Simulation summary

α-quartz SiO2(0001) with 9.7 geminal silanols per nm², etch step (*O)2SiF2 + H2S(g) → (*O)SiF2(SH) + *OH (H2S breaking the Si-O back bond), 1.44 nm² cell / r²SCAN+rVV10 (remark: this method missed its lab check on barriers; a higher saddle may lie on the way) / activation barrier (from the adsorbed state): 2.02 eV / transition-state energy (relative to the separated reactants): 1.51 eV / reverse barrier: 1.14 eV
amorphous ternary oxide containing indium and zinc in a mole ratio of 5 to 1, O atom (neighbours In at 2.12 Å (which has 4 O), In at 2.14 Å (5 O), In at 2.29 Å (6 O), In at 2.36 Å (6 O); 2.42 Å from the defect) at an O vacancy holding two H (charge 0; as two H on metals; the missing O was bonded to 3 In; nearest metals In at 2.0 Å, In at 2.1 Å, In at 2.3 Å, In at 2.8 Å and In at 3.3 Å) / r²SCAN ΔSCF (remark: not checked against measurements; a learned potential made the glass) / core-level O 1s binding-energy shift (relative to its element's mean in the defect-free film): 0.26 eV
amorphous oxide with a metal composition of In:Ga:Zn = 4:2:3, O atom (bonded to 2 In, 1 Ga and 1 Zn; 3.30 Å from the defect) at an O vacancy holding one H (charge +1; as H on metal; the missing O was bonded to 3 In; nearest metals In at 2.0 Å, In at 2.2 Å, In at 2.2 Å, Ga at 3.0 Å and Zn at 3.1 Å) / HSE06 on r²SCAN geometries (remark: such values missed their lab check; a learned potential made the glass) / quadrupole coupling C_Q of ¹⁷O: -2.79 MHz
H-covered Si(111), reaction SiHCl3(g) + H* → SiHCl2* + HCl(g) (exchange with a surface group; the two bonds swap partners) at a surface Si atom, 1.15 nm² cell / r²SCAN+rVV10 (remark: its k-points omit Γ, so the gap may be too wide) / lowest unoccupied level of the slab (after the step, with any gaseous product gone, relative to vacuum): -4.00 eV
Sc on the Al site at the 180° domain boundary on the (213̄0) plane in wurtzite AlN, stepped IDB* (a kink each 2½ cells), propagating through movement of those kinks, net defect charge 0, one defect in each 82 Å² of wall / PBEsol on r²SCAN+rVV10 geometries (remark: not checked against measurements) / barrier for the wall to step through the defect (easier direction): 0.772 eV / barrier for the wall to step through the defect (harder direction): 0.782 eV / highest overall climb for the wall to pass the defect (easier direction): 1.024 eV / highest overall climb for the wall to pass the defect (harder direction): 1.083 eV / barrier for the same area of wall without the defect: 0.940 eV
amorphous ternary oxide containing indium and gallium in a mole ratio of 3 to 1, In atom (bonded to 6 O; 3.50 Å from the defect) (the higher in shift of 2 such) at an O vacancy holding two H (charge +2; as one H on metal and a hydroxyl; the missing O was bonded to 1 In and 2 Ga; nearest metals Ga at 1.7 Å, Ga at 2.2 Å, In at 2.4 Å, In at 3.2 Å and Ga at 3.4 Å) / DFT-r2SCAN (remark: not checked against measurements; a learned potential made the glass; includes a lasting rearrangement of the glass; without the cell's charged background, about 0.2 eV higher per unit of positive charge; with the core hole its sign may differ) / initial-state In 1s binding-energy shift (relative to its element's mean in the defect-free film): 0.35 eV / initial-state In 1s binding-energy shift (relative to the same atom without the defect): -0.02 eV
single Ru adatom at a close-packed step of Ta(110) / RPBE (remark: the same calculation in r2SCAN+rVV10 missed its lab check on metal adatoms) / adsorption energy at the step's foot, from the free atom (negative if bound): -6.842 eV
W (110), bare, bis(diethylamino)silane adsorbed on a full inhibitor layer of butanethiol (bound by BuSH → C4H9* + S* + ½ H2; 2.7 per nm²), less one molecule per cell,, supercell area of 1.48 nm² / r²SCAN+rVV10 (remark: not checked against measurements) / molecular adsorption energy (negative if bound): -3.09 eV
amorphous In-Ga-Zn oxide (In:Ga:Zn = 1:3:2), Ga atom (bonded to 4 O at 1.81 to 1.91 Å), defect-free, quenched sample 1 / DFT-r2SCAN (remark: such values missed their lab check; a learned potential made the glass) / quadrupole coupling C_Q of ⁷¹Ga: -21.7 MHz / field-gradient asymmetry η: 0.50
O_i in low-density a-InGaZnO₄ (ρ = 5.24 g/cm³), at a site where it rests at charge 0 as a peroxide ion, with O bonded to Ga at 1.94 Å, Ga at 1.97 Å, and O bonded to Zn at 1.97 Å, In at 2.34 Å, Fermi level at the conduction band minimum, against ½O2 / HSE06 (relaxed in HSE06) (remark: a learned potential made the glass; not checked against measurements, and a related check on crystals missed; one site in one model; includes a lasting rearrangement of the glass) / formation energy (charge -1): 0.13 eV / formation energy (charge -2): -0.91 eV
Ga3≡N• dangling bond near the Al₂O₃/GaN(0001) interface, 1.1 Å into the GaN from interface 2, the N face, (000-1), of GaN against Al2O3, total charge +1, reaction: among the atoms of N-H + H on an anion, a step that breaks N-H and O-H and forms N-H, Al-O and O-H / HSE06 + transition-state theory with a kT/h prefactor (remark: one path at one site in one model; a more direct path may be much lower; not checked against measurements) / log10 of the zero-point-corrected reverse rate per second (at 125 °C): -8.2 / log10 of the zero-point-corrected reverse rate per second (at 400 °C): 0.6
gas-phase reaction BHCl2 → BHCl + Cl / CCSD(T)//PBE0-D3(BJ) (remark: not checked against measurements) / reaction enthalpy at 298 K: 502.8 kJ/mol
HfSiO4 in I41/amd, P on Si's site, net spin 0 μB at charge -1 and 1 μB at charge -2 / DFT-HSE06 (remark: it has rearranged away from the named sites; one charge is never the lowest (negative U); such values missed their lab check) / relaxation energy (charge -1, from the geometry of charge -2): 2.46 eV / Huang Rhys factor (charge -1, from the geometry of charge -2): 57 / effective phonon energy (charge -1, along the -1/-2 configuration coordinate): 40 meV / effective phonon energy (charge -2, along the -1/-2 configuration coordinate): 39 meV / emission width at 0 K (hole capture at charge -2): 0.65 eV
gas-phase reaction P(OMe)3 + H2O → P(OH)(OMe)2 + MeOH / r²SCAN-D4//PBE0-D3(BJ) (remark: not checked against measurements) / reaction enthalpy at 298 K: 6.9 kJ/mol
4H-SiC, fluorine incorporated on the carbon sublattice (FC), 4H polytype, charge -1, on the C site with 4 Si at 1.88 to 1.90 Å, atom: Si with 3 C at 1.85 Å and 3 Si at 2.50 to 2.52 Å, 2.5 Å from the defect / r²SCAN ΔSCF (remark: such values missed their lab check; the frozen core may make Si's shifts 10 to 20% too large) / core-level Si 2p binding-energy shift (relative to the same site in the perfect crystal): -1.52 eV / core-level Si 2p binding-energy shift (relative to the mean over Si's sites in the perfect crystal): -1.51 eV / initial-state part of the Si 2p shift (relative to the same site in the perfect crystal): -1.06 eV / final-state (screening) part of the Si 2p shift (relative to the same site in the perfect crystal): -0.46 eV
electron ionization of gaseous InH(NH₃) with neutral loss of InH to leave NH₃⁺ and 2 free electrons / ωB97M-V//ωB97X-D3(BJ) (remark: not checked against measurements) / thermochemical threshold energy at 0 K: 10.48 eV
c-C(CH₃)CH₂CH₂CHCH/Rh(111) / RPBE//rev-vdW-DF2 (remark: the same calculation in rev-vdW-DF2 missed its lab check) / formation energy (against CH4(g) and H2(g)): 6.41 eV
Hf(NMe2)4 adsorbed on a free monolayer of h-BN, coverage 0.74 per nm², intact / RPBE-D3//r²SCAN+rVV10 (remark: not checked against measurements) / adsorption energy (negative if bound): -0.63 eV
bare Ru(0001) facet, reaction F* + SiF3* → SiF4 (ligand's removal by a reducing agent's fragment; following SiF4 → SiF3* + F*; the grafted Si is bonded to three Ru of the surface), surface supercell of 1.01 nm² / rev-vdW-DF2//r²SCAN+rVV10 (remark: not checked against measurements) / activation barrier: 0.28 eV / reverse barrier (from the adsorbed products): 0.09 eV
ZnO, lithium–vacancy defect pair (LiZn–VZn), charge -2, spin 1/2, about C1 symmetry, nucleus: Zn with 4 O at 1.94 to 1.99 Å, 3.48 Å from the atom with the most spin / r²SCAN on HSE06 geometries (remark: the isotropic part lacks core polarization) / isotropic ⁶⁷Zn hyperfine coupling a: -1.79 MHz / axial ⁶⁷Zn hyperfine coupling b (A∥ = a + 2b): 0.10 MHz
NbF₃(NCO)⁻ formation by electron attachment to gas-phase NbF₄(NCO) with loss of a neutral fluorine atom / r²SCAN-D4//ωB97X-D3(BJ) (remark: not checked against measurements; a ground state's spin is unsure) / thermochemical threshold energy at 0 K: 3.83 eV
W(CH₃)₂* + H* -> W(CH₃)* + CH₄* step on the Si-terminated tetragonal WSi₂(112) slab / rev-vdW-DF2 (remark: a much lower path may exist) / W-C distance in the transition state (breaking bond): 2.33 Å / C-H distance in the transition state (forming bond): 1.67 Å / magnitude of the transition state's imaginary frequency (rigid slab): 372 cm-1 / net Bader charge on the adsorbate in the transition state: -0.24 e / zero-point correction to the forward barrier: 0.00 eV
Si-terminated tetragonal MoSi₂(112) with one Mo atom 3.1 Å below the surface replaced by As, off-site relaxation of As / rev-vdW-DF2 (remark: this method missed its lab check on pure metals) / substitution energy (As taken from gaseous AsH3 minus 3/2 H2, Mo returned to solid Mo): 3.06 eV / segregation energy (from the like site 5.0 Å deep, negative if this site is favored): -0.81 eV
tetragonal (P42/nmc) HfO2 with La on 6.25% of the cation sites, Gd on 6.25% of the cation sites and compensating vacancies on 3.12% of the O sites, stress-free, one quasi-random Hf28La2Gd2O62 cell / HSE06 on r²SCAN+rVV10 geometries (remark: not checked against measurements; the tetragonal cell is distorted, and is tetragonal only on average; 4f levels left out) / highest filled level relative to the polar Pca21 phase's (aligned at the anions): -0.13 eV / lowest empty level relative to the polar Pca21 phase's (aligned at the anions): 0.26 eV